DFT results

ordered In0.75Ga0.25As (space group #6), neutral native arsenic interstitial (As_i), 32-site supercell, all Δμ = 0 relative to the elemental phases / vdW-DF2 (remark: doubtful: it includes the strain energy of another functional's geometry) / defect formation enthalpy ΔHf 3.23 eV
MgY4Zn2Al (space group R-3m), (10-10) surface, 7.3 Å film / PBEsol / surface energy γ 1.26 J/m²
HfZrCS (space group P-6m2), Se substituting for S (next to 6 Hf), 1 in 8 / HSE06 / substitution energy E_sub 0.74 eV
PtHf3S8 (space group #10), sheet, 1 ML / TASK / valence band maximum below the vacuum level 6.66 eV
(100)-oriented Sn4In2NiSc2 surface (space group #65), t_film = 6.3 Å / HSE06 / calculated E_gap 0.00 eV
(010)-oriented Al3La3Si surface (space group #44), t_film = 8.8 Å / PBEsol / surface energy γ 1.21 J/m²
PtIrB4 (space group #25) / PBEsol / mean atomic volume 9.7 Å³/atom
C2N2H5Cl (space group #36), sheet, 3-layer stack / r²SCAN+D3(BJ) / calculated E_gap 3.85 eV